Simulation summary

DFT (r2SCAN) gives the (100) surface of Ag3AsS4 (P-43n) (ending in half a plane of Ag over 2 S) a mean E_surf of 0.24 J m⁻² and a mean tensile surface stress τ (in-plane average) of 1.2 N/m.
DFT (r2SCAN) gives the O–Pb antisite pair in Pb3O4 (P42/mbc) (charge: 0) (remark: ends as another defect, in which an exchanged atom lies far from the site that it was given) a defect formation energy E_form of a closely spaced antisite pair of 5.57 eV.
r2SCAN with HSE06 band edges gives K_{Ba} in BaSi2O5 (C2/c) (8f site at (0.16, 0.45, 0.44), most favorable growth conditions for the defect) (remark: further charges may be stable) a defect formation energy E^f for a mid-gap Fermi level of 0.00 eV.
r2SCAN with HSE06 band edges gives V_{La} in La2MgNiO6 (R-3) (remark: further charges may be stable) a number of unpaired electrons in the -1 charge state of 2, a number of unpaired electrons in the -2 charge state of 1 and a number of unpaired electrons in the -3 charge state of 0.00.